{"formula": "BaSr4CaO6", "sg": "Pmmm, orthorhombic", "xc": "HSE06 hybrid DFT", "volume [Å³/atom]": 17.3}